crystal	symmetry	functional	maximum zone-center phonon frequency without the nonanalytic correction [1/cm]
AgSbTe	P-1	r2SCAN+rVV10	177